Relaxed structures from a DFT study of P on N's site in free-standing monolayer ZrNCl (β)

They can include metastable forms and reference structures, such as a clean host or a free molecule. Learned potentials proposed many of the starting structures, and made any amorphous part.

A slab (Cl54N53PZr54, charge +1, net moment 1 μB), relaxed in HSE06:
162
Lattice="16.2183 9.3637 0 -16.2183 9.3637 0 0 0 22" pbc="T T F"
Cl -9.011 5.213 7.832
Cl -5.381 5.187 7.835
Cl 8.985 5.187 7.835
Cl -7.218 8.318 7.832
Cl -3.593 8.309 7.822
Cl 0.009 8.318 7.832
Cl 3.595 8.318 7.832
Cl 7.197 8.309 7.822
Cl 10.821 8.318 7.832
Cl -5.424 11.442 7.822
Cl 9.028 11.442 7.822
Cl -1.795 11.461 7.822
Cl 1.802 11.474 7.835
Cl 5.399 11.461 7.822
Cl -3.604 14.576 7.832
Cl -3.554 2.072 7.869
Cl 0.019 2.069 7.873
Cl 3.584 2.07 7.873
Cl 1.802 5.145 7.898
Cl -1.769 5.163 7.869
Cl 5.373 5.163 7.869
Cl -14.416 8.346 7.874
Cl -10.862 8.352 7.898
Cl 14.466 8.352 7.898
Cl -9.061 11.436 7.869
Cl 0.017 14.614 7.869
Cl 3.586 14.614 7.869
Zr 1.802 1.041 9.559
Zr -7.193 4.155 9.618
Zr -8.993 7.273 9.641
Zr -5.393 7.273 9.618
Zr -1.8 7.293 9.623
Zr 1.802 7.304 9.641
Zr 5.404 7.293 9.623
Zr 8.997 7.273 9.618
Zr 12.596 7.273 9.641
Zr -7.201 10.397 9.623
Zr -3.604 10.404 9.607
Zr 0.002 10.421 9.618
Zr 3.602 10.421 9.618
Zr 7.208 10.404 9.607
Zr 10.805 10.397 9.623
Zr -5.422 13.519 9.618
Zr -1.812 13.522 9.623
Zr 5.416 13.522 9.623
Zr -3.586 4.151 9.652
Zr 0.003 4.172 9.699
Zr 3.6 4.172 9.699
Zr 7.19 4.151 9.652
Zr -12.604 7.281 9.699
Zr -10.806 10.396 9.699
Zr 14.409 10.396 9.699
Zr 1.802 13.547 9.652
Zr -0.011 16.645 9.699
N -5.387 3.115 10.081
N -1.77 3.102 10.148
N 5.373 3.103 10.148
N -10.793 6.232 10.097
N -7.191 6.232 10.072
N -3.59 6.229 10.081
N 7.193 6.229 10.081
N 10.794 6.232 10.072
N 0.001 6.265 10.097
N 3.603 6.265 10.097
N -8.992 9.352 10.097
N -5.397 9.353 10.062
N -1.797 9.377 10.062
N 1.802 9.384 10.072
N 5.401 9.377 10.062
N 9.001 9.353 10.062
N 12.595 9.352 10.097
N -7.227 12.479 10.081
N -3.618 12.482 10.062
N 0.004 12.504 10.081
N 3.6 12.504 10.081
N 7.222 12.483 10.062
N -1.822 15.596 10.097
N 1.802 15.644 10.148
N 0.029 0.017 10.205
N 1.802 3.088 10.204
N -12.643 9.38 10.205
N -3.598 4.158 11.804
N 7.201 4.158 11.804
N -8.978 7.264 11.795
N -5.393 7.277 11.771
N -1.819 7.316 11.777
N 1.802 7.32 11.795
N 5.423 7.316 11.777
N 8.996 7.277 11.771
N 12.582 7.264 11.795
N -7.171 10.402 11.777
N -3.604 10.404 11.761
N -0.002 10.419 11.771
N 3.606 10.419 11.771
N 7.208 10.404 11.761
N 10.774 10.402 11.777
N -5.418 13.516 11.771
N -1.822 13.494 11.777
N 1.802 13.533 11.804
N 5.426 13.494 11.777
N 9.022 13.516 11.771
N -0.033 4.254 11.852
N 3.636 4.254 11.852
N -10.716 10.386 11.852
N 14.32 10.386 11.852
N -0.064 16.572 11.853
N 3.668 16.572 11.852
P 1.802 1.04 12.208
Zr -7.181 6.227 12.228
Zr -3.603 6.248 12.236
Zr 7.207 6.249 12.236
Zr 10.785 6.227 12.228
Zr -5.382 9.355 12.221
Zr -1.807 9.389 12.221
Zr 1.802 9.396 12.228
Zr 5.411 9.389 12.221
Zr 8.986 9.355 12.221
Zr -7.203 12.481 12.236
Zr -3.624 12.468 12.221
Zr -0.006 12.483 12.236
Zr 3.61 12.483 12.236
Zr 7.228 12.468 12.221
Zr 10.807 12.481 12.236
Zr -1.821 3.133 12.299
Zr 5.425 3.132 12.299
Zr -0.031 6.332 12.254
Zr 3.635 6.333 12.254
Zr -8.917 9.345 12.254
Zr 12.521 9.345 12.254
Zr -1.865 15.535 12.254
Zr 5.469 15.535 12.255
Zr 1.802 15.584 12.299
Zr 1.802 3.462 12.401
Zr -12.319 9.193 12.401
Zr 15.922 9.193 12.401
Cl -5.408 5.203 14.027
Cl 9.012 5.203 14.027
Cl -7.158 8.313 14.034
Cl -3.604 8.337 14.022
Cl 7.208 8.337 14.022
Cl 10.762 8.313 14.034
Cl -0.016 8.372 14.034
Cl 3.62 8.372 14.034
Cl -5.394 11.437 14.022
Cl -1.814 11.438 14.022
Cl 1.802 11.443 14.027
Cl 5.418 11.438 14.022
Cl 8.998 11.437 14.022
Cl -3.638 14.528 14.034
Cl 7.242 14.528 14.034
Cl -1.835 5.256 14.056
Cl 5.438 5.256 14.055
Cl 1.802 5.37 14.145
Cl -10.667 8.239 14.145
Cl 14.27 8.239 14.146
Cl -8.947 11.446 14.056
Cl 12.551 11.446 14.056
Cl -0.031 14.51 14.056
Cl 3.635 14.51 14.056
Cl -0.134 2.158 14.178
Cl 3.737 2.158 14.178
Cl 1.802 17.532 14.178

A slab (Cl54N53PZr54, charge +1, net moment 1 μB), relaxed in HSE06:
162
Lattice="16.2183 9.3637 0 -16.2183 9.3637 0 0 0 22" pbc="T T F"
Cl -0.139 2.162 7.535
Cl 3.64 2.1 7.684
Cl -1.828 5.25 7.73
Cl 1.81 5.224 7.742
Cl 12.56 11.444 7.729
Cl 1.804 17.646 7.684
Cl -1.817 17.67 7.742
Cl 5.407 5.114 7.813
Cl -5.452 5.229 7.769
Cl -9.066 5.259 7.834
Cl -7.285 8.343 7.834
Cl 3.61 8.322 7.782
Cl 7.18 8.285 7.788
Cl 10.775 8.296 7.761
Cl -3.626 8.359 7.773
Cl 0.005 8.368 7.761
Cl -5.437 11.45 7.802
Cl 8.969 11.446 7.773
Cl -1.783 11.488 7.788
Cl 1.823 11.496 7.807
Cl 5.386 11.469 7.802
Cl -7.242 14.522 7.807
Cl -3.6 14.561 7.782
Cl 0.076 14.608 7.813
Cl -10.958 8.408 7.947
Cl -9.073 11.392 7.874
Cl 3.618 14.647 7.874
Zr 1.618 1.147 9.114
Zr -3.637 4.18 9.529
Zr -0.045 4.223 9.501
Zr -1.813 7.324 9.545
Zr 10.771 10.393 9.545
Zr 14.34 10.412 9.5
Zr 3.606 4.151 9.556
Zr -5.415 7.294 9.584
Zr 1.802 7.304 9.551
Zr 5.401 7.266 9.585
Zr 8.99 7.257 9.577
Zr 12.596 7.272 9.551
Zr -7.216 10.407 9.621
Zr -3.606 10.425 9.578
Zr 0.013 10.435 9.577
Zr 3.605 10.416 9.589
Zr 7.189 10.396 9.578
Zr -9.034 13.478 9.635
Zr -5.416 13.519 9.589
Zr -1.79 13.538 9.584
Zr 5.4 13.531 9.621
Zr 8.996 13.528 9.584
Zr 1.831 13.569 9.635
Zr 0.01 16.65 9.555
Zr -9.019 7.288 9.67
Zr -12.614 7.354 9.753
Zr -10.873 10.368 9.752
N -0.023 0.038 9.911
N -1.823 3.134 9.938
N 1.759 3.122 9.911
N 3.593 6.22 10.009
N 7.194 6.197 10.046
N -3.605 6.259 9.995
N -0.01 6.275 9.976
N 5.393 9.348 10.031
N 8.983 9.345 10.012
N -5.406 9.367 10.038
N -1.799 9.397 10.012
N 1.808 9.38 10.019
N 12.581 9.356 9.975
N -3.597 12.503 10.031
N 0.032 12.52 10.046
N 7.205 12.483 10.038
N 10.797 12.478 9.995
N -5.418 15.593 10.018
N -1.788 15.627 10.009
N -10.837 6.256 10.132
N -7.224 6.252 10.057
N -9.034 9.378 10.132
N -12.966 9.567 10.088
N -10.849 12.373 10.125
N -7.229 12.482 10.067
N 3.597 12.505 10.067
N 1.881 15.694 10.125
P -13.852 10.078 11.519
N -0.021 4.197 11.646
N 14.375 10.404 11.646
N -3.597 4.158 11.677
N 3.585 4.152 11.719
N -5.388 7.284 11.731
N -1.809 7.3 11.699
N 1.805 7.286 11.702
N 5.394 7.277 11.731
N 8.988 7.26 11.726
N -3.588 10.416 11.73
N 0.009 10.435 11.726
N 3.597 10.406 11.741
N 7.206 10.385 11.73
N 10.793 10.402 11.698
N -5.411 13.53 11.741
N -1.802 13.539 11.731
N 9.018 13.509 11.731
N -3.605 16.644 11.702
N -0.002 16.668 11.719
N -8.978 7.264 11.823
N -7.178 10.403 11.772
N -9.054 13.475 11.783
N 5.421 13.5 11.772
N 1.824 13.59 11.783
N -12.492 7.397 11.956
N -10.85 10.242 11.957
Zr -1.815 3.128 12.081
Zr 1.795 3.226 12.063
Zr -3.59 6.242 12.146
Zr -0.013 6.272 12.132
Zr 16.125 9.317 12.063
Zr 12.582 9.361 12.132
Zr 10.82 12.474 12.146
Zr -7.161 6.215 12.204
Zr 7.189 6.222 12.188
Zr 10.805 6.244 12.17
Zr 3.594 6.254 12.162
Zr 9.002 9.343 12.164
Zr -5.365 9.365 12.19
Zr -1.788 9.381 12.165
Zr 1.796 9.37 12.17
Zr 5.399 9.357 12.182
Zr 7.228 12.449 12.19
Zr -7.198 12.487 12.215
Zr -3.601 12.494 12.181
Zr 0.008 12.512 12.188
Zr 3.607 12.475 12.215
Zr -1.817 15.609 12.162
Zr -8.911 9.34 12.257
Zr -10.84 12.44 12.27
Zr 5.477 15.532 12.258
Zr 1.827 15.653 12.269
Zr -12.204 9.128 13.111
Cl 0.232 1.947 13.786
Cl -3.558 2.077 13.922
Cl -1.775 5.165 13.922
Cl 1.768 5.183 13.93
Cl 14.415 8.363 13.93
Cl -5.361 5.176 13.963
Cl 5.359 5.184 13.986
Cl 9 5.201 13.982
Cl -7.11 8.311 14.015
Cl -3.569 8.317 13.964
Cl 0.001 8.32 13.955
Cl 3.586 8.308 13.968
Cl 7.197 8.303 13.972
Cl 10.815 8.324 13.955
Cl -8.975 11.43 14.038
Cl 5.412 11.416 13.992
Cl 9.033 11.417 13.964
Cl -5.378 11.454 13.992
Cl -1.79 11.464 13.972
Cl 1.798 11.454 13.982
Cl 3.634 14.544 14.037
Cl 7.268 14.487 14.015
Cl -3.6 14.589 13.968
Cl -0.007 14.616 13.986
Cl -12.542 11.482 14.254
Cl 1.805 17.607 14.252
Cl -10.429 8.1 14.465

A slab (Cl54N53PZr54), relaxed in HSE06:
162
Lattice="16.2183 9.3637 0 -16.2183 9.3637 0 0 0 22" pbc="T T F"
Cl -3.563 2.074 7.847
Cl -9.005 5.206 7.808
Cl -5.382 5.189 7.813
Cl -1.775 5.17 7.847
Cl 5.379 5.17 7.847
Cl 8.986 5.188 7.813
Cl -7.209 8.316 7.808
Cl -3.593 8.311 7.798
Cl 0.006 8.326 7.808
Cl 3.597 8.326 7.808
Cl 7.197 8.311 7.798
Cl 10.813 8.316 7.808
Cl -9.052 11.437 7.847
Cl -5.423 11.441 7.798
Cl 9.027 11.441 7.798
Cl -1.797 11.46 7.798
Cl 1.802 11.472 7.813
Cl 5.4 11.46 7.798
Cl -3.61 14.57 7.808
Cl 0.014 14.605 7.847
Cl 3.589 14.605 7.847
Cl 0.031 2.063 7.92
Cl 3.573 2.063 7.92
Cl 1.802 5.178 7.869
Cl -10.833 8.335 7.869
Cl 14.437 8.335 7.869
Cl -14.416 8.359 7.92
Zr -3.583 4.15 9.643
Zr 7.187 4.15 9.643
Zr -7.192 4.156 9.604
Zr -8.994 7.273 9.627
Zr -5.393 7.272 9.604
Zr -1.8 7.293 9.609
Zr 1.802 7.302 9.627
Zr 5.404 7.294 9.609
Zr 8.997 7.272 9.603
Zr 12.598 7.273 9.627
Zr -7.2 10.397 9.609
Zr -3.604 10.404 9.591
Zr 0.003 10.421 9.604
Zr 3.601 10.421 9.604
Zr 7.208 10.404 9.591
Zr 10.804 10.397 9.609
Zr -5.422 13.519 9.604
Zr -1.812 13.522 9.609
Zr 1.802 13.549 9.643
Zr 5.416 13.522 9.609
Zr 1.802 1.041 9.709
Zr 0.003 4.175 9.69
Zr 3.601 4.175 9.69
Zr -12.601 7.279 9.69
Zr -10.803 10.395 9.69
Zr 14.406 10.395 9.69
Zr -0.013 16.643 9.69
N -5.395 9.353 10.044
N -1.798 9.379 10.044
N 5.402 9.38 10.043
N 8.998 9.352 10.043
N -3.62 12.48 10.044
N 7.224 12.48 10.043
N -5.391 3.115 10.064
N -1.78 3.109 10.136
N 5.384 3.109 10.136
N -10.784 6.224 10.081
N -7.189 6.232 10.054
N -3.591 6.233 10.064
N 7.195 6.232 10.064
N 10.793 6.231 10.054
N -0.001 6.276 10.082
N 3.605 6.276 10.081
N -8.981 9.348 10.082
N 12.584 9.348 10.081
N 1.802 9.386 10.054
N -7.224 12.478 10.064
N 0.002 12.501 10.064
N 3.602 12.501 10.064
N -1.831 15.588 10.082
N 1.802 15.632 10.136
N 1.802 3.159 10.193
N -12.582 9.345 10.193
N 16.186 9.345 10.193
N -3.604 10.404 11.745
N 7.208 10.404 11.745
N -3.61 4.165 11.794
N 7.214 4.165 11.794
N -0.048 4.262 11.844
N 3.652 4.262 11.844
N -8.977 7.264 11.781
N -5.396 7.28 11.757
N -1.823 7.32 11.762
N 1.802 7.321 11.781
N 5.427 7.32 11.762
N 9 7.28 11.756
N 12.581 7.264 11.781
N -10.702 10.395 11.844
N -7.165 10.404 11.762
N -0.003 10.414 11.757
N 3.606 10.414 11.757
N 10.769 10.404 11.762
N 14.305 10.395 11.844
N -5.414 13.518 11.757
N -1.824 13.488 11.762
N 1.802 13.518 11.794
N 5.428 13.488 11.762
N 9.018 13.518 11.757
N -0.063 16.556 11.844
N 3.667 16.555 11.844
P 1.802 1.04 12.243
Zr -7.184 6.229 12.211
Zr 10.788 6.229 12.211
Zr -3.606 6.25 12.221
Zr -0.032 6.329 12.239
Zr 3.636 6.329 12.239
Zr 7.21 6.25 12.221
Zr -8.92 9.348 12.239
Zr 12.523 9.348 12.239
Zr -5.383 9.356 12.204
Zr -1.808 9.388 12.204
Zr 1.802 9.392 12.211
Zr 5.411 9.388 12.203
Zr 8.986 9.356 12.203
Zr -7.201 12.483 12.221
Zr -3.622 12.468 12.204
Zr -0.006 12.479 12.221
Zr 3.61 12.479 12.221
Zr 7.226 12.468 12.203
Zr 10.804 12.483 12.221
Zr -1.861 15.536 12.239
Zr 5.465 15.535 12.239
Zr -1.825 3.134 12.297
Zr 5.429 3.134 12.297
Zr 1.802 15.58 12.297
Zr 1.802 3.445 12.366
Zr -12.334 9.201 12.366
Zr 15.938 9.202 12.366
Cl -5.419 5.209 14.02
Cl 9.023 5.209 14.019
Cl -1.857 5.286 14.049
Cl 5.461 5.286 14.049
Cl -7.157 8.314 14.025
Cl -3.609 8.343 14.012
Cl 7.213 8.343 14.012
Cl 10.76 8.314 14.025
Cl -0.018 8.373 14.025
Cl 3.621 8.373 14.025
Cl -5.387 11.439 14.012
Cl -1.817 11.43 14.012
Cl 1.802 11.43 14.02
Cl 5.421 11.43 14.012
Cl 8.99 11.439 14.012
Cl 12.513 11.45 14.049
Cl -8.91 11.45 14.049
Cl -3.639 14.526 14.025
Cl -0.046 14.476 14.049
Cl 3.649 14.476 14.049
Cl 7.242 14.526 14.025
Cl 1.801 5.367 14.123
Cl -10.669 8.24 14.123
Cl 14.272 8.24 14.123
Cl -0.256 2.224 14.202
Cl 3.857 2.228 14.202
Cl 1.803 17.393 14.202

A slab (Cl54N53PZr54, charge -1, net moment 1 μB), relaxed in HSE06:
162
Lattice="16.2183 9.3637 0 -16.2183 9.3637 0 0 0 22" pbc="T T F"
Cl -3.558 2.073 7.834
Cl -9.004 5.208 7.793
Cl -5.38 5.188 7.794
Cl -1.771 5.168 7.835
Cl 5.382 5.169 7.832
Cl -7.21 8.316 7.793
Cl -3.591 8.308 7.78
Cl 0.009 8.322 7.789
Cl 3.599 8.323 7.792
Cl 7.2 8.31 7.78
Cl 10.818 8.316 7.789
Cl -9.051 11.437 7.836
Cl -5.421 11.441 7.778
Cl 9.03 11.441 7.78
Cl -1.794 11.458 7.78
Cl 1.804 11.468 7.796
Cl 5.402 11.459 7.778
Cl -7.228 14.552 7.796
Cl -3.606 14.57 7.792
Cl 0.016 14.602 7.832
Cl 3.59 14.605 7.836
Cl 0.038 2.06 7.918
Cl 3.57 2.061 7.922
Cl 1.805 5.173 7.861
Cl -10.838 8.338 7.863
Cl -14.416 8.363 7.921
Cl -1.776 17.699 7.86
Zr -3.583 4.15 9.64
Zr -7.188 4.156 9.598
Zr 7.188 4.15 9.641
Zr -8.996 7.275 9.627
Zr -5.391 7.269 9.598
Zr -1.797 7.293 9.604
Zr 1.803 7.301 9.624
Zr 5.408 7.291 9.604
Zr 9.001 7.272 9.597
Zr 12.599 7.273 9.624
Zr -7.196 10.398 9.606
Zr -3.604 10.403 9.584
Zr 0.005 10.417 9.597
Zr 3.605 10.42 9.598
Zr 7.209 10.404 9.584
Zr 10.806 10.394 9.604
Zr -5.42 13.517 9.598
Zr -1.808 13.52 9.605
Zr 1.802 13.548 9.641
Zr 5.418 13.517 9.606
Zr 1.798 1.042 9.738
Zr 0.004 4.171 9.693
Zr 3.608 4.176 9.693
Zr -12.599 7.28 9.696
Zr -10.802 10.393 9.696
Zr 14.41 10.396 9.693
Zr -0.01 16.636 9.693
N -7.189 6.232 10.042
N -5.392 9.346 10.03
N -1.8 9.381 10.03
N 1.807 9.386 10.042
N 5.405 9.375 10.029
N 8.996 9.353 10.029
N -3.615 12.48 10.03
N 7.231 12.481 10.03
N -5.423 15.59 10.042
N -1.784 3.111 10.127
N -3.584 6.234 10.052
N 7.202 6.235 10.052
N -0.001 6.272 10.072
N 3.606 6.281 10.072
N 12.588 9.35 10.072
N -8.972 9.35 10.074
N -10.83 12.469 10.13
N -7.224 12.481 10.052
N 0.003 12.493 10.052
N 3.6 12.501 10.052
N 10.83 12.472 10.052
N -1.834 15.586 10.073
N 1.807 15.629 10.129
N 5.437 15.58 10.073
N 1.812 3.163 10.194
N -12.591 9.35 10.194
N -0.032 18.698 10.193
N -3.597 10.401 11.738
N 7.214 10.4 11.737
N -3.606 4.163 11.791
N -0.053 4.27 11.843
N 3.652 4.263 11.845
N -8.964 7.257 11.779
N -5.393 7.284 11.75
N -1.826 7.319 11.756
N 1.81 7.319 11.777
N 5.433 7.327 11.756
N 9 7.278 11.75
N -10.697 10.411 11.846
N -7.164 10.4 11.757
N -0.001 10.416 11.75
N 3.604 10.409 11.75
N 10.768 10.408 11.756
N 14.295 10.396 11.842
N -8.992 13.529 11.791
N -5.411 13.523 11.75
N -1.826 13.48 11.757
N 1.808 13.508 11.791
N 5.432 13.489 11.757
N 9.016 13.513 11.75
N 3.657 16.542 11.846
N -3.632 16.622 11.777
N -0.064 16.555 11.845
Zr -7.177 6.224 12.199
Zr -3.606 6.249 12.209
Zr 10.79 6.23 12.199
Zr -0.031 6.332 12.229
Zr 3.642 6.33 12.229
Zr 7.213 6.251 12.209
Zr -8.921 9.345 12.228
Zr 12.521 9.346 12.228
Zr -5.379 9.357 12.191
Zr -1.804 9.385 12.191
Zr 1.802 9.389 12.199
Zr 5.415 9.39 12.19
Zr 8.99 9.355 12.19
Zr -7.194 12.481 12.21
Zr -3.623 12.465 12.19
Zr -0.004 12.477 12.209
Zr 3.615 12.475 12.209
Zr 7.227 12.465 12.191
Zr 10.806 12.484 12.209
Zr -1.859 15.53 12.229
Zr 5.467 15.538 12.227
Zr -1.82 3.132 12.29
Zr 5.435 3.14 12.291
P -14.409 10.4 12.282
Zr 1.8 15.572 12.291
Zr 1.804 3.443 12.354
Zr -12.322 9.194 12.357
Zr 15.94 9.203 12.353
Cl -5.419 5.21 14.022
Cl 9.03 5.212 14.019
Cl -1.863 5.295 14.05
Cl -7.152 8.314 14.024
Cl -3.608 8.345 14.01
Cl 7.219 8.346 14.01
Cl 10.761 8.313 14.027
Cl -0.017 8.372 14.027
Cl 3.625 8.372 14.024
Cl -5.38 11.439 14.012
Cl -1.816 11.424 14.01
Cl 1.804 11.422 14.019
Cl 5.424 11.424 14.012
Cl 8.989 11.438 14.01
Cl 12.503 11.45 14.049
Cl -3.636 14.523 14.025
Cl 3.654 14.461 14.05
Cl 7.244 14.521 14.024
Cl 5.47 5.297 14.052
Cl 1.803 5.368 14.121
Cl -10.662 8.237 14.129
Cl 14.274 8.24 14.121
Cl -8.896 11.453 14.05
Cl -0.049 14.463 14.052
Cl -0.275 2.238 14.222
Cl 3.882 2.24 14.22
Cl 1.81 17.366 14.22

A slab (Cl54N53PZr54, charge +2), relaxed in rev-vdW-DF2:
162
Lattice="16.242 9.3773 0 -16.242 9.3773 0 0 0 22" pbc="T T F"
Cl -0.148 2.17 7.527
Cl 1.813 5.224 7.735
Cl -1.831 5.255 7.726
Cl -12.576 11.482 7.674
Cl 12.58 11.461 7.726
Cl -1.813 17.698 7.735
Cl 1.815 17.653 7.673
Cl 5.415 5.13 7.804
Cl -5.458 5.235 7.767
Cl -9.079 5.267 7.827
Cl 3.616 8.335 7.774
Cl 7.193 8.301 7.78
Cl 10.795 8.31 7.757
Cl -7.296 8.355 7.827
Cl -3.632 8.368 7.768
Cl 0.005 8.377 7.757
Cl -5.446 11.464 7.797
Cl -1.787 11.5 7.78
Cl 1.825 11.512 7.798
Cl 5.396 11.487 7.797
Cl 8.984 11.465 7.768
Cl -7.253 14.544 7.798
Cl -3.606 14.582 7.773
Cl 0.069 14.626 7.804
Cl -10.964 8.414 7.929
Cl -9.086 11.411 7.861
Cl 3.622 14.666 7.861
Zr 1.626 1.145 9.09
Zr -3.636 4.183 9.523
Zr -0.04 4.228 9.494
Zr 3.605 4.157 9.542
Zr -1.817 7.331 9.538
Zr 1.807 7.314 9.542
Zr 10.789 10.411 9.538
Zr 14.365 10.425 9.493
Zr -3.626 16.658 9.542
Zr 0.007 16.68 9.542
Zr -5.423 7.305 9.576
Zr 5.41 7.28 9.573
Zr 9.002 7.267 9.568
Zr -7.231 10.421 9.612
Zr -3.611 10.437 9.57
Zr 3.609 10.43 9.578
Zr 7.202 10.412 9.57
Zr 0.012 10.451 9.568
Zr -9.044 13.499 9.621
Zr -5.423 13.54 9.578
Zr 9.009 13.547 9.576
Zr -1.795 13.556 9.572
Zr 1.834 13.585 9.62
Zr 5.407 13.555 9.612
Zr -9.033 7.299 9.657
Zr -12.64 7.364 9.729
Zr -10.892 10.39 9.729
N -0.009 0.05 9.922
N -1.813 3.131 9.947
N 1.757 3.109 9.922
N 3.602 6.225 10.012
N 7.199 6.204 10.049
N -3.613 6.262 10.003
N -0.007 6.285 9.982
N -5.417 9.385 10.043
N -1.798 9.407 10.017
N 1.807 9.392 10.022
N 5.402 9.366 10.034
N 9.001 9.356 10.017
N 12.6 9.367 9.982
N -3.605 12.519 10.034
N 0.031 12.543 10.049
N 7.21 12.502 10.042
N 10.817 12.501 10.002
N -5.426 15.62 10.022
N -1.785 15.649 10.011
N -10.859 6.277 10.133
N -7.232 6.259 10.061
N -9.061 9.392 10.133
N -12.972 9.573 10.083
N -10.866 12.405 10.123
N -7.235 12.498 10.069
N 3.605 12.52 10.069
N 1.87 15.711 10.122
P -13.87 10.092 11.52
N -3.601 4.163 11.694
N -0.012 4.191 11.662
N 3.605 4.161 11.726
N -5.397 7.29 11.745
N -1.805 7.31 11.714
N 1.805 7.3 11.716
N 5.402 7.282 11.743
N 9.004 7.272 11.74
N 12.627 7.29 11.716
N -3.597 10.432 11.744
N 0.008 10.447 11.74
N 7.214 10.403 11.744
N 10.813 10.411 11.713
N 14.411 10.418 11.661
N 9.035 13.532 11.745
N -1.8 13.562 11.743
N 0.004 16.678 11.725
N -8.999 7.279 11.833
N -7.192 10.42 11.784
N 3.608 10.425 11.753
N -9.073 13.496 11.792
N -5.42 13.544 11.753
N 5.427 13.521 11.784
N 1.823 13.612 11.792
N -12.517 7.423 11.962
N -10.882 10.253 11.962
Zr -1.814 3.131 12.115
Zr 1.811 3.229 12.102
Zr -0.086 18.698 12.101
Zr -7.175 6.226 12.231
Zr 7.201 6.232 12.214
Zr -3.593 6.251 12.175
Zr -0.009 6.277 12.16
Zr 3.599 6.265 12.189
Zr 10.819 6.25 12.197
Zr -5.375 9.376 12.216
Zr -1.793 9.395 12.192
Zr 1.801 9.386 12.197
Zr 5.408 9.369 12.208
Zr 9.014 9.358 12.192
Zr 12.606 9.373 12.16
Zr -7.212 12.506 12.239
Zr -3.605 12.513 12.208
Zr 0.008 12.528 12.214
Zr 3.61 12.496 12.239
Zr 7.239 12.471 12.216
Zr 10.837 12.489 12.175
Zr -1.821 15.631 12.189
Zr -8.933 9.355 12.281
Zr -10.853 12.453 12.287
Zr 5.478 15.562 12.281
Zr 1.835 15.675 12.287
Zr -12.236 9.148 13.149
Cl 0.199 1.969 13.81
Cl -3.562 2.076 13.949
Cl -1.774 5.173 13.949
Cl -5.368 5.183 13.987
Cl 1.777 5.196 13.959
Cl 5.37 5.192 14.008
Cl 9.012 5.207 14.007
Cl -7.124 8.323 14.038
Cl -3.574 8.328 13.99
Cl 0.002 8.332 13.978
Cl 3.593 8.322 13.993
Cl 7.208 8.316 13.996
Cl 10.832 8.335 13.978
Cl 14.436 8.367 13.959
Cl 5.419 11.437 14.014
Cl 9.047 11.435 13.99
Cl -5.39 11.469 14.014
Cl -1.793 11.48 13.996
Cl 1.801 11.472 14.007
Cl 7.277 14.511 14.038
Cl -3.606 14.608 13.992
Cl -0.007 14.635 14.008
Cl -9.001 11.445 14.061
Cl 3.635 14.577 14.061
Cl 3.627 2.156 14.244
Cl 1.749 17.663 14.242
Cl -10.437 8.109 14.473
